Relaxed structures from a DFT study of Ta substituting for Al at the coincidence interface of NiAl(110) with Ru(0001)

They can include metastable forms and reference structures, such as a clean host or a free molecule. Learned potentials proposed many of the starting structures, and made any amorphous part.

A periodic cell (Al55Ni56Ru60Ta), relaxed in r2SCAN with the first 31 atoms held:
172
Lattice="0 8.0993 0 -11.4542 -4.0497 0 -1.27 0 22.9982" pbc="T T T"
Ru -9.828 -2.694 18.972
Ru -12.131 -1.323 18.952
Ru -7.493 -1.332 18.971
Ru -9.79 0.001 18.965
Ru -5.289 0.001 19.039
Ru -12.131 1.324 18.952
Ru -7.493 1.334 18.971
Ru -2.93 1.272 18.964
Ru -9.828 2.695 18.972
Ru -5.188 2.766 18.962
Ru -12.036 4.05 19.011
Ru -7.566 4.05 18.987
Ru -5.188 5.334 18.962
Ru -2.93 6.829 18.964
Ru -2.924 4.05 19.089
Al -11.429 -2.161 21.174
Al -8.602 -2.043 21.175
Ni -7.287 0.001 21.225
Ni -4.118 0.001 21.246
Ni -1.669 0.001 21.24
Al -5.777 1.871 21.181
Al -8.602 2.044 21.175
Al -11.429 2.162 21.174
Al -2.874 2.252 21.186
Ni -9.928 4.05 21.223
Ni -4.55 4.05 21.21
Ni -1.196 4.05 21.193
Al -2.874 5.849 21.186
Al -5.777 6.229 21.181
Ni -10.062 0.001 21.402
Ni -7.091 4.05 21.38
Ni -8.773 -2.047 0.23
Ni -5.893 -2.004 0.233
Al -4.448 0.001 0.214
Ni -8.772 2.05 0.23
Ni -5.893 2.008 0.233
Ni -3.034 2.037 0.204
Ni -0.18 2.038 0.202
Al -10.226 4.05 0.197
Al -1.607 4.05 0.214
Ni -3.031 6.066 0.205
Ni -0.181 6.065 0.201
Al -10.21 0.002 0.298
Al -7.332 0.001 0.275
Al -1.612 0.003 0.3
Al -7.322 4.052 0.257
Al -4.455 4.052 0.309
Ni -8.775 4.052 2.24
Al -10.203 -2.028 2.256
Al -7.334 -2.023 2.263
Ni -8.768 0.002 2.285
Ni -5.891 0.002 2.256
Ni -3.045 0.002 2.279
Ni -0.174 0.002 2.271
Al -10.204 2.031 2.256
Al -7.334 2.027 2.263
Al -4.466 2.023 2.262
Al -1.609 2.03 2.259
Ni -5.903 4.052 2.284
Ni -3.025 4.051 2.277
Ni -0.19 4.052 2.273
Al -4.466 6.08 2.261
Al -1.609 6.074 2.259
Ni -11.627 -2.022 4.282
Ni -8.767 -2.018 4.286
Al -10.204 0.001 4.289
Al -7.326 0.001 4.289
Al -4.485 0.001 4.291
Al -1.608 0.001 4.292
Ni -11.626 2.024 4.282
Ni -8.766 2.02 4.285
Ni -5.906 2.032 4.291
Ni -3.046 2.025 4.287
Al -10.191 4.051 4.276
Al -7.347 4.051 4.281
Al -4.466 4.05 4.292
Al -1.61 4.051 4.3
Ni -5.906 6.069 4.291
Ni -3.046 6.076 4.287
Al -10.198 -2.03 6.321
Al -7.342 -2.022 6.319
Ni -11.622 0 6.307
Ni -8.761 -0.001 6.299
Ni -5.915 0 6.337
Ni -3.051 -0.001 6.306
Al -10.197 2.029 6.32
Al -7.343 2.023 6.319
Al -4.478 2.018 6.325
Al -1.607 2.05 6.311
Ni -11.616 4.048 6.3
Ni -8.772 4.05 6.303
Ni -5.914 4.049 6.294
Ni -3.053 4.05 6.32
Al -1.608 6.049 6.311
Al -4.479 6.081 6.324
Al -10.184 0.001 8.283
Al -4.498 4.049 8.305
Al -7.357 4.05 8.299
Ni -11.611 -2 8.392
Ni -8.764 -2.033 8.372
Al -7.354 0 8.357
Al -4.491 0.001 8.385
Ta -1.605 0 8.361
Ni -11.61 2.002 8.391
Ni -8.765 2.034 8.371
Ni -5.927 2.01 8.358
Ni -3.058 2.06 8.384
Al -10.176 4.051 8.378
Al -1.603 4.052 8.377
Ni -3.062 6.041 8.382
Ni -5.925 6.089 8.359
Ni -5.931 4.05 10.188
Ni -8.882 0.002 10.274
Al -10.161 -2.205 10.415
Al -7.323 -1.961 10.428
Ni -11.371 0.003 10.381
Ni -5.958 0.001 10.382
Ni -2.916 0.003 10.362
Al -4.529 1.948 10.427
Al -7.325 1.963 10.428
Al -10.16 2.21 10.415
Al -1.632 2.255 10.423
Ni -11.828 4.052 10.432
Ni -8.603 4.052 10.393
Ni -3.279 4.051 10.404
Al -1.634 5.851 10.42
Al -4.528 6.154 10.429
Ru -1.407 4.056 12.511
Ru -10.563 -1.271 12.64
Ru -5.949 -1.345 12.637
Ru -8.178 0.005 12.612
Ru -10.562 1.279 12.64
Ru -1.37 1.286 12.649
Ru -5.949 1.353 12.638
Ru -8.275 2.735 12.639
Ru -3.63 2.711 12.644
Ru -10.48 4.054 12.579
Ru -5.949 4.056 12.635
Ru -8.276 5.373 12.64
Ru -3.631 5.395 12.648
Ru -1.37 6.819 12.646
Ru -3.729 0.006 12.66
Ru -9.8 -2.686 14.744
Ru -12.092 -1.347 14.713
Ru -7.502 -1.349 14.747
Ru -9.764 0.004 14.735
Ru -2.92 1.347 14.736
Ru -12.092 1.353 14.712
Ru -7.501 1.356 14.749
Ru -9.801 2.692 14.745
Ru -5.204 2.715 14.731
Ru -7.499 4.054 14.72
Ru -5.204 5.391 14.735
Ru -2.92 6.76 14.734
Ru -5.23 0.004 14.762
Ru -12.063 4.051 14.783
Ru -2.922 4.051 14.776
Ru -3.706 0.001 16.845
Ru -10.535 4.051 16.848
Ru -1.391 4.052 16.816
Ru -5.964 -1.357 16.866
Ru -10.558 -1.337 16.875
Ru -8.254 0 16.878
Ru -10.558 1.338 16.877
Ru -1.384 1.345 16.884
Ru -5.963 1.36 16.867
Ru -8.265 2.704 16.867
Ru -3.669 2.7 16.881
Ru -5.993 4.05 16.887
Ru -8.264 5.398 16.869
Ru -3.668 5.402 16.881
Ru -1.385 6.756 16.884

A periodic cell (Al55Ni56Ru60Ta), relaxed in r2SCAN with the first 31 atoms held:
172
Lattice="0 8.0993 0 -11.4542 -4.0497 0 -1.27 0 22.9982" pbc="T T T"
Ru -9.828 -2.694 18.972
Ru -12.131 -1.323 18.952
Ru -7.493 -1.332 18.971
Ru -9.79 0.001 18.965
Ru -5.289 0.001 19.039
Ru -12.131 1.324 18.952
Ru -7.493 1.334 18.971
Ru -2.93 1.272 18.964
Ru -9.828 2.695 18.972
Ru -5.188 2.766 18.962
Ru -12.036 4.05 19.011
Ru -7.566 4.05 18.987
Ru -5.188 5.334 18.962
Ru -2.93 6.829 18.964
Ru -2.924 4.05 19.089
Al -11.429 -2.161 21.174
Al -8.602 -2.043 21.175
Ni -7.287 0.001 21.225
Ni -4.118 0.001 21.246
Ni -1.669 0.001 21.24
Al -5.777 1.871 21.181
Al -8.602 2.044 21.175
Al -11.429 2.162 21.174
Al -2.874 2.252 21.186
Ni -9.928 4.05 21.223
Ni -4.55 4.05 21.21
Ni -1.196 4.05 21.193
Al -2.874 5.849 21.186
Al -5.777 6.229 21.181
Ni -10.062 0.001 21.402
Ni -7.091 4.05 21.38
Ni -8.774 -2.043 0.232
Ni -5.897 -2.002 0.234
Al -4.453 0.004 0.215
Ni -5.895 2.012 0.233
Ni -3.039 2.04 0.205
Ni -0.179 2.041 0.202
Ni -8.772 2.052 0.23
Al -10.226 4.053 0.197
Al -1.608 4.054 0.215
Ni -3.035 6.071 0.204
Ni -0.183 6.07 0.202
Al -10.211 0.007 0.298
Al -7.334 0.005 0.277
Al -1.614 0.007 0.299
Al -7.324 4.055 0.258
Al -4.457 4.057 0.311
Ni -8.78 4.059 2.243
Al -10.206 -2.019 2.26
Al -7.339 -2.015 2.269
Ni -8.771 0.012 2.288
Ni -5.896 0.012 2.26
Ni -3.052 0.011 2.275
Ni -0.173 0.011 2.265
Al -10.208 2.039 2.259
Al -7.338 2.035 2.267
Al -4.471 2.032 2.267
Al -1.611 2.036 2.257
Ni -5.909 4.06 2.285
Ni -3.029 4.06 2.278
Ni -0.192 4.059 2.273
Al -4.471 6.088 2.266
Al -1.612 6.084 2.257
Ni -11.635 -2.012 4.287
Ni -8.773 -2.004 4.295
Al -10.21 0.013 4.292
Al -7.333 0.015 4.299
Al -4.487 0.013 4.295
Al -1.611 0.013 4.281
Ni -11.636 2.038 4.287
Ni -8.775 2.034 4.289
Ni -5.913 2.045 4.295
Ni -3.045 2.035 4.294
Al -10.201 4.064 4.282
Al -7.355 4.063 4.289
Al -4.472 4.063 4.292
Al -1.616 4.063 4.289
Ni -5.914 6.082 4.298
Ni -3.045 6.09 4.29
Al -10.215 -2.013 6.319
Al -7.352 -2.005 6.332
Ni -11.654 0.015 6.3
Ni -8.778 0.02 6.308
Ni -5.915 0.018 6.345
Ni -3.044 0.014 6.294
Al -10.212 2.043 6.32
Al -7.352 2.038 6.33
Al -4.478 2.037 6.316
Al -1.615 2.041 6.315
Ni -11.63 4.066 6.299
Ni -8.792 4.064 6.311
Ni -5.918 4.061 6.295
Ni -3.035 4.065 6.315
Al -4.476 6.093 6.313
Al -1.611 6.087 6.313
Al -10.242 0.014 8.271
Al -4.433 0.021 8.338
Al -1.612 0.014 8.278
Al -7.369 4.072 8.302
Al -4.472 4.071 8.292
Ni -11.663 -2.014 8.373
Ni -8.812 -2.015 8.386
Al -7.365 0.029 8.37
Ni -11.653 2.037 8.378
Ni -8.804 2.049 8.379
Ni -5.902 2.023 8.351
Ni -3.035 2.065 8.362
Al -10.233 4.06 8.367
Al -1.611 4.064 8.371
Ni -5.899 6.129 8.355
Ni -3.026 6.071 8.352
Ni -5.926 4.072 10.152
Ni -8.992 0.013 10.271
Ni -5.764 0.044 10.343
Ni -2.911 0.032 10.288
Al -10.246 -2.232 10.401
Ni -11.458 0.013 10.368
Al -7.325 1.919 10.426
Al -4.497 2.013 10.415
Al -10.231 2.232 10.407
Al -1.646 2.233 10.408
Ni -8.631 4.024 10.389
Ni -11.901 4.053 10.373
Ni -3.226 4.063 10.389
Al -1.652 5.894 10.402
Al -4.471 6.145 10.406
Ta -7.339 -1.887 10.537
Ru -10.503 4.038 12.533
Ru -1.403 4.055 12.538
Ru -10.561 -1.274 12.634
Ru -5.901 -1.342 12.611
Ru -8.205 0.007 12.622
Ru -3.718 0.015 12.613
Ru -10.554 1.268 12.631
Ru -1.358 1.292 12.642
Ru -5.94 1.364 12.626
Ru -8.278 2.713 12.64
Ru -3.623 2.719 12.647
Ru -5.959 4.065 12.615
Ru -8.308 5.323 12.64
Ru -3.622 5.39 12.648
Ru -1.37 6.814 12.644
Ru -12.089 -1.345 14.715
Ru -7.491 -1.349 14.745
Ru -9.761 -0.003 14.733
Ru -2.916 1.344 14.725
Ru -12.09 1.354 14.713
Ru -7.492 1.354 14.745
Ru -9.8 2.696 14.741
Ru -5.202 2.716 14.733
Ru -7.492 4.047 14.731
Ru -5.208 5.392 14.733
Ru -2.924 6.765 14.724
Ru -9.807 -2.689 14.758
Ru -5.222 0.019 14.773
Ru -12.063 4.05 14.779
Ru -2.922 4.053 14.779
Ru -3.7 0.003 16.841
Ru -10.537 4.047 16.847
Ru -1.391 4.053 16.815
Ru -5.96 -1.354 16.866
Ru -10.558 -1.337 16.88
Ru -8.252 -0.002 16.883
Ru -10.558 1.338 16.873
Ru -1.384 1.346 16.882
Ru -5.962 1.359 16.87
Ru -8.266 2.7 16.866
Ru -3.667 2.7 16.879
Ru -5.991 4.052 16.893
Ru -8.263 5.396 16.867
Ru -3.666 5.405 16.879
Ru -1.385 6.757 16.881

A slab (Al55Ni56Ru60Ta), relaxed in r2SCAN with the first 31 atoms held:
172
Lattice="0 8.0993 0 -11.4542 -4.0497 0 0 0 33.82" pbc="T T F"
Ru -9.828 -2.691 12.832
Ru -7.493 -1.33 12.831
Ru -9.79 0.003 12.825
Ru -7.493 1.337 12.831
Ru -2.93 1.274 12.824
Ru -9.828 2.698 12.832
Ru -0.677 2.729 12.812
Ru -5.188 2.769 12.822
Ru -7.566 4.053 12.847
Ru -5.188 5.337 12.822
Ru -0.677 5.376 12.812
Ru -2.93 6.832 12.824
Ru -5.289 0.003 12.898
Ru -0.582 0.003 12.871
Ru -2.924 4.053 12.949
Al -11.429 -2.158 15.034
Al -8.602 -2.04 15.035
Al -5.777 -1.868 15.041
Al -5.777 1.874 15.041
Al -8.602 2.047 15.035
Al -11.429 2.165 15.034
Al -2.874 2.255 15.046
Al -2.874 5.851 15.046
Ni -7.287 0.003 15.085
Ni -4.118 0.003 15.106
Ni -1.669 0.003 15.1
Ni -9.928 4.053 15.083
Ni -4.55 4.053 15.07
Ni -1.196 4.053 15.053
Ni -7.091 4.053 15.24
Ni -10.062 0.003 15.262
Ru -8.252 -2.699 6.513
Ru -5.961 -1.35 6.514
Ru -10.545 -1.343 6.513
Ru -8.248 0.007 6.511
Ru -3.679 0.006 6.516
Ru -10.545 1.35 6.513
Ru -5.962 1.357 6.515
Ru -1.383 1.356 6.516
Ru -8.253 2.706 6.512
Ru -3.672 2.698 6.515
Ru -10.538 4.055 6.505
Ru -5.963 4.056 6.519
Ru -1.385 4.056 6.509
Ru -3.673 5.41 6.515
Ru -1.383 6.751 6.516
Ru -9.795 -2.693 8.586
Ru -7.506 -1.347 8.593
Ru -9.793 0.003 8.575
Ru -5.219 0.003 8.58
Ru -0.631 0.003 8.588
Ru -7.506 1.354 8.594
Ru -2.922 1.354 8.586
Ru -9.796 2.699 8.586
Ru -5.214 2.706 8.592
Ru -0.631 2.7 8.581
Ru -7.505 4.053 8.575
Ru -2.928 4.053 8.588
Ru -5.214 5.4 8.595
Ru -0.631 5.406 8.581
Ru -2.923 6.753 8.585
Ru -8.268 -2.701 10.733
Ru -10.56 -1.337 10.742
Ru -5.967 -1.349 10.73
Ru -8.264 0.003 10.733
Ru -3.708 0.003 10.7
Ru -10.561 1.343 10.742
Ru -1.389 1.345 10.745
Ru -5.967 1.355 10.729
Ru -8.268 2.707 10.734
Ru -3.672 2.702 10.743
Ru -10.547 4.053 10.699
Ru -5.995 4.053 10.741
Ru -1.402 4.053 10.681
Ru -3.672 5.404 10.742
Ru -1.389 6.76 10.745
Ni -10.041 -2.044 17.095
Ni -7.162 -2.001 17.095
Al -8.601 0.002 17.134
Al -5.716 0.003 17.073
Al -0.036 0.003 17.059
Ni -7.161 2.007 17.096
Ni -4.302 2.038 17.066
Ni -1.449 2.037 17.063
Ni -10.04 2.05 17.094
Al -8.59 4.053 17.121
Al -2.875 4.053 17.075
Ni -4.301 6.067 17.066
Ni -1.449 6.068 17.063
Al -2.879 0.003 17.158
Al -5.725 4.052 17.172
Al -0.027 4.053 17.157
Al -8.602 -2.021 19.132
Al -5.731 -2.02 19.126
Ni -10.038 0.003 19.137
Ni -7.157 0.003 19.112
Ni -4.311 0.002 19.136
Ni -1.438 0.003 19.126
Al -8.602 2.027 19.132
Al -5.731 2.025 19.127
Al -2.874 2.029 19.12
Al -0.019 2.023 19.122
Ni -10.041 4.052 19.114
Ni -4.29 4.052 19.138
Ni -1.457 4.053 19.137
Al -2.875 6.076 19.119
Al -0.018 6.082 19.121
Ni -7.174 4.053 19.156
Al -2.874 0.003 21.147
Al -0.012 0.003 21.15
Ni -10.038 -2.018 21.151
Ni -7.169 -2.023 21.153
Al -8.598 0.003 21.157
Al -5.741 0.003 21.154
Ni -10.038 2.022 21.151
Ni -7.168 2.029 21.155
Ni -4.304 2.026 21.156
Ni -1.444 2.026 21.155
Al -8.61 4.052 21.172
Al -5.732 4.052 21.157
Al -2.873 4.052 21.157
Al -0.015 4.052 21.155
Ni -4.303 6.079 21.158
Ni -1.444 6.078 21.154
Al -8.603 -2.014 23.18
Al -5.732 -2.023 23.18
Ni -10.045 0.002 23.184
Ni -7.16 0.003 23.181
Ni -4.299 0.002 23.185
Ni -1.45 0.002 23.177
Al -8.604 2.018 23.18
Al -5.733 2.028 23.18
Al -2.874 2.026 23.177
Al -0.018 2.026 23.18
Ni -10.053 4.051 23.214
Ni -7.155 4.052 23.215
Ni -4.297 4.052 23.183
Ni -1.451 4.051 23.191
Al -2.874 6.077 23.177
Al -0.018 6.077 23.179
Ni -10.071 -2.012 25.21
Ni -7.134 -2.012 25.207
Al -8.602 0.002 25.214
Al -5.709 0.002 25.212
Al -2.867 0.001 25.217
Al -0.058 0.002 25.237
Ni -10.071 2.015 25.208
Ni -7.134 2.017 25.21
Ni -4.288 2.02 25.191
Ni -1.463 2.034 25.193
Al -5.694 4.052 25.237
Al -2.883 4.052 25.223
Al -0.042 4.051 25.214
Ni -4.288 6.084 25.192
Ni -1.462 6.069 25.192
Ta -8.603 4.051 25.31
Ni -10.063 0.001 27.123
Ni -7.143 0.002 27.121
Ni -4.29 0.002 27.141
Ni -1.458 4.051 27.144
Ni -1.469 0.002 27.161
Ni -10.098 4.052 27.219
Ni -7.107 4.051 27.22
Ni -4.286 4.052 27.163
Al -8.601 -1.969 27.34
Al -5.712 -2.015 27.334
Al -8.604 1.973 27.341
Al -5.711 2.019 27.334
Al -2.876 2.027 27.328
Al -0.04 2.033 27.334
Al -2.875 6.076 27.326
Al -0.04 6.069 27.335

A slab (Al55Ni56Ru60Ta), relaxed in r2SCAN with the first 31 atoms held:
172
Lattice="0 8.0993 0 -11.4542 -4.0497 0 0 0 33.82" pbc="T T F"
Ru -9.828 -2.691 12.832
Ru -7.493 -1.33 12.831
Ru -9.79 0.003 12.825
Ru -7.493 1.337 12.831
Ru -2.93 1.274 12.824
Ru -9.828 2.698 12.832
Ru -0.677 2.729 12.812
Ru -5.188 2.769 12.822
Ru -7.566 4.053 12.847
Ru -5.188 5.337 12.822
Ru -0.677 5.376 12.812
Ru -2.93 6.832 12.824
Ru -5.289 0.003 12.898
Ru -0.582 0.003 12.871
Ru -2.924 4.053 12.949
Al -11.429 -2.158 15.034
Al -8.602 -2.04 15.035
Al -5.777 -1.868 15.041
Al -5.777 1.874 15.041
Al -8.602 2.047 15.035
Al -11.429 2.165 15.034
Al -2.874 2.255 15.046
Al -2.874 5.851 15.046
Ni -7.287 0.003 15.085
Ni -4.118 0.003 15.106
Ni -1.669 0.003 15.1
Ni -9.928 4.053 15.083
Ni -4.55 4.053 15.07
Ni -1.196 4.053 15.053
Ni -7.091 4.053 15.24
Ni -10.062 0.003 15.262
Ru -8.252 -2.7 6.512
Ru -5.961 -1.351 6.512
Ru -10.545 -1.344 6.511
Ru -8.248 0.006 6.51
Ru -3.679 0.005 6.515
Ru -10.545 1.349 6.511
Ru -5.961 1.357 6.513
Ru -1.383 1.355 6.514
Ru -8.252 2.705 6.511
Ru -3.672 2.697 6.514
Ru -10.537 4.054 6.503
Ru -5.963 4.055 6.517
Ru -1.384 4.055 6.508
Ru -3.673 5.409 6.514
Ru -1.383 6.751 6.514
Ru -9.796 -2.693 8.586
Ru -7.506 -1.347 8.592
Ru -9.793 0.002 8.574
Ru -5.219 0.002 8.579
Ru -0.631 0.003 8.586
Ru -7.506 1.353 8.593
Ru -2.922 1.353 8.585
Ru -9.796 2.699 8.585
Ru -5.214 2.706 8.591
Ru -0.632 2.7 8.58
Ru -7.505 4.052 8.574
Ru -2.928 4.052 8.587
Ru -5.214 5.4 8.593
Ru -0.631 5.406 8.58
Ru -2.923 6.752 8.584
Ru -8.268 -2.701 10.733
Ru -10.56 -1.337 10.741
Ru -5.967 -1.349 10.73
Ru -8.264 0.003 10.732
Ru -3.708 0.003 10.7
Ru -10.561 1.343 10.741
Ru -1.39 1.345 10.745
Ru -5.967 1.355 10.729
Ru -8.268 2.707 10.734
Ru -3.672 2.701 10.743
Ru -10.547 4.052 10.699
Ru -5.995 4.053 10.74
Ru -1.402 4.053 10.68
Ru -3.672 5.404 10.742
Ru -1.39 6.76 10.745
Ni -10.042 -2.045 17.096
Ni -7.159 -2.002 17.093
Al -8.601 0.003 17.136
Al -5.716 0.003 17.074
Al -0.039 0.003 17.058
Ni -7.16 2.009 17.098
Ni -4.301 2.038 17.062
Ni -1.449 2.038 17.059
Ni -10.042 2.052 17.091
Al -8.59 4.054 17.119
Al -2.874 4.053 17.076
Ni -4.299 6.068 17.069
Ni -1.45 6.068 17.067
Al -2.88 0.003 17.159
Al -5.722 4.054 17.171
Al -0.026 4.054 17.158
Al -8.6 -2.022 19.13
Al -5.729 -2.019 19.131
Ni -10.037 0.004 19.141
Ni -7.156 0.003 19.115
Ni -4.311 0.005 19.138
Ni -1.438 0.005 19.129
Al -8.603 2.029 19.13
Al -5.732 2.026 19.127
Al -2.874 2.029 19.116
Al -0.016 2.025 19.122
Ni -10.045 4.053 19.104
Ni -7.169 4.053 19.144
Ni -4.289 4.051 19.141
Ni -1.457 4.052 19.14
Al -2.874 6.077 19.127
Al -0.019 6.082 19.126
Ni -4.304 2.028 21.146
Ni -1.442 2.026 21.145
Ni -10.033 -2.018 21.157
Ni -7.169 -2.025 21.155
Al -8.597 0.003 21.153
Al -5.74 0.001 21.157
Al -2.873 0.006 21.154
Al -0.007 0.002 21.151
Ni -10.036 2.026 21.153
Ni -7.171 2.032 21.16
Al -8.609 4.053 21.15
Al -5.736 4.055 21.158
Al -2.872 4.051 21.164
Al -0.013 4.055 21.157
Ni -4.3 6.078 21.172
Ni -1.446 6.08 21.168
Al -8.602 -2.021 23.177
Al -5.734 -2.021 23.184
Ni -10.033 0.005 23.193
Ni -7.17 0.001 23.19
Ni -4.304 0.007 23.184
Ni -1.443 0.008 23.18
Al -8.603 2.028 23.177
Al -5.736 2.028 23.168
Al -2.873 2.028 23.179
Al -0.012 2.028 23.167
Ni -4.302 4.05 23.186
Ni -1.444 4.049 23.189
Ni -10.033 4.051 23.188
Ni -7.173 4.054 23.191
Al -2.873 6.079 23.198
Al -0.015 6.078 23.183
Ni -10.047 -2.021 25.193
Ni -7.176 -2.022 25.192
Al -8.601 0.003 25.209
Al -5.74 -0.011 25.203
Al -2.873 0.03 25.213
Ni -10.027 2.027 25.192
Ni -7.156 2.029 25.193
Ni -4.334 2.028 25.179
Ni -1.414 2.029 25.181
Al -2.874 4.026 25.217
Al -8.602 4.053 25.209
Al -5.741 4.066 25.203
Al -0.008 4.067 25.204
Al -0.009 8.089 25.202
Ni -4.266 6.077 25.261
Ni -1.482 6.078 25.261
Ni -10.026 -0.005 27.124
Ni -7.178 0.011 27.123
Ni -4.329 0.008 27.135
Ni -1.419 0.007 27.135
Ni -7.176 4.046 27.123
Ni -4.332 4.049 27.137
Ni -1.416 4.048 27.138
Ni -10.026 4.06 27.122
Al -11.45 -2.023 27.32
Al -8.601 -2.023 27.307
Al -5.767 -2.021 27.341
Al -11.435 2.029 27.343
Al -8.602 2.029 27.307
Al -5.753 2.028 27.319
Al -2.874 2.028 27.311
Ta -2.874 6.077 27.37

A slab (Al55Ni56Ru60Ta), relaxed in r2SCAN with the first 31 atoms held:
172
Lattice="0 8.0993 0 -11.4542 -4.0497 0 0 0 33.82" pbc="T T F"
Ru -9.828 -2.691 12.832
Ru -7.493 -1.33 12.831
Ru -9.79 0.003 12.825
Ru -7.493 1.337 12.831
Ru -2.93 1.274 12.824
Ru -9.828 2.698 12.832
Ru -0.677 2.729 12.812
Ru -5.188 2.769 12.822
Ru -7.566 4.053 12.847
Ru -5.188 5.337 12.822
Ru -0.677 5.376 12.812
Ru -2.93 6.832 12.824
Ru -5.289 0.003 12.898
Ru -0.582 0.003 12.871
Ru -2.924 4.053 12.949
Al -11.429 -2.158 15.034
Al -8.602 -2.04 15.035
Al -5.777 -1.868 15.041
Al -5.777 1.874 15.041
Al -8.602 2.047 15.035
Al -11.429 2.165 15.034
Al -2.874 2.255 15.046
Al -2.874 5.851 15.046
Ni -7.287 0.003 15.085
Ni -4.118 0.003 15.106
Ni -1.669 0.003 15.1
Ni -9.928 4.053 15.083
Ni -4.55 4.053 15.07
Ni -1.196 4.053 15.053
Ni -7.091 4.053 15.24
Ni -10.062 0.003 15.262
Ta -0.622 0.007 4.69
Ru -1.429 1.433 6.42
Ru -10.444 4.054 6.41
Ru -1.43 6.674 6.421
Ru -8.24 -2.694 6.509
Ru -5.953 -1.351 6.508
Ru -10.541 -1.332 6.499
Ru -8.243 0.006 6.513
Ru -3.695 0.005 6.501
Ru -10.541 1.338 6.5
Ru -5.953 1.355 6.509
Ru -8.242 2.701 6.511
Ru -3.679 2.708 6.517
Ru -5.977 4.055 6.517
Ru -1.393 4.054 6.513
Ru -3.679 5.398 6.517
Ru -9.804 -2.679 8.598
Ru -7.5 -1.344 8.589
Ru -9.791 0.003 8.56
Ru -5.225 0.003 8.571
Ru -0.628 0.003 8.61
Ru -2.929 1.342 8.599
Ru -7.5 1.351 8.591
Ru -9.803 2.687 8.599
Ru -5.219 2.708 8.591
Ru -0.622 2.698 8.598
Ru -7.508 4.054 8.578
Ru -2.929 4.052 8.597
Ru -5.22 5.398 8.592
Ru -0.623 5.411 8.596
Ru -2.929 6.763 8.597
Ru -8.268 -2.699 10.732
Ru -5.967 -1.348 10.731
Ru -8.265 0.003 10.734
Ru -3.711 0.003 10.713
Ru -1.393 1.346 10.735
Ru -5.967 1.355 10.729
Ru -8.267 2.705 10.732
Ru -3.674 2.701 10.738
Ru -10.54 4.053 10.694
Ru -5.995 4.053 10.74
Ru -1.405 4.054 10.678
Ru -3.674 5.403 10.739
Ru -1.393 6.759 10.737
Ru -10.562 -1.339 10.752
Ru -10.563 1.344 10.751
Ni -10.041 -2.044 17.093
Ni -7.159 -2 17.099
Al -8.601 0.004 17.136
Al -5.715 0.005 17.073
Al -0.039 0.004 17.057
Ni -7.16 2.009 17.094
Ni -4.3 2.039 17.062
Ni -1.449 2.039 17.059
Ni -10.042 2.053 17.098
Al -8.59 4.055 17.118
Al -2.874 4.055 17.075
Ni -4.299 6.07 17.067
Ni -1.449 6.07 17.063
Al -2.88 0.005 17.158
Al -5.721 4.055 17.17
Al -0.026 4.055 17.157
Al -8.6 -2.019 19.128
Al -5.726 -2.017 19.132
Ni -10.04 0.005 19.141
Ni -7.153 0.006 19.112
Ni -4.309 0.004 19.133
Ni -1.439 0.004 19.124
Al -8.602 2.031 19.129
Al -5.727 2.028 19.126
Al -2.873 2.032 19.119
Al -0.021 2.027 19.121
Ni -10.046 4.057 19.1
Ni -7.167 4.055 19.142
Ni -4.286 4.057 19.138
Ni -1.459 4.057 19.134
Al -2.873 6.079 19.127
Al -0.021 6.084 19.128
Ni -10.038 -2.015 21.144
Al -8.596 0.007 21.148
Ni -7.165 2.035 21.148
Al -8.608 4.056 21.145
Ni -7.163 -2.021 21.157
Al -5.733 0.006 21.155
Al -2.872 0.005 21.154
Al -0.013 0.006 21.15
Ni -10.04 2.028 21.155
Ni -4.298 2.031 21.156
Ni -1.447 2.03 21.155
Al -5.728 4.058 21.158
Al -2.871 4.058 21.164
Al -0.019 4.058 21.157
Ni -4.299 6.082 21.175
Ni -1.445 6.084 21.171
Al -8.604 -2.017 23.161
Al -5.721 -2.017 23.191
Ni -10.037 0.011 23.184
Ni -7.164 0.004 23.181
Ni -4.293 0.004 23.196
Ni -1.452 0.005 23.195
Al -8.598 2.032 23.161
Al -5.736 2.033 23.161
Al -2.872 2.032 23.18
Al -0.01 2.032 23.161
Ni -10.036 4.054 23.178
Ni -7.167 4.06 23.181
Ni -4.29 4.061 23.2
Ni -1.453 4.061 23.202
Al -2.872 6.083 23.206
Al -0.025 6.082 23.19
Ni -10.035 -2.016 25.172
Ni -7.178 -2.018 25.169
Al -8.6 0.008 25.193
Al -5.744 0.007 25.189
Al -0.002 0.007 25.187
Ni -10.023 2.032 25.17
Ni -7.165 2.033 25.172
Ni -4.312 2.033 25.157
Ni -1.434 2.033 25.159
Al -8.601 4.057 25.192
Al -5.745 4.058 25.188
Al -0.002 4.058 25.191
Ni -4.288 6.083 25.242
Ni -1.457 6.083 25.241
Al -2.873 -0.002 25.256
Al -2.873 4.068 25.262
Ni -10.017 0.009 27.113
Ni -7.183 0.007 27.111
Ni -4.399 0.039 27.101
Ni -1.343 0.039 27.1
Ni -4.407 4.025 27.102
Ni -1.343 4.026 27.104
Ni -10.019 4.057 27.109
Ni -7.181 4.058 27.11
Al -11.452 -2.017 27.308
Al -8.604 -2.017 27.295
Al -5.757 -2.017 27.287
Al -11.443 2.033 27.287
Al -8.596 2.033 27.295
Al -5.748 2.03 27.307
Al -2.873 2.033 27.258
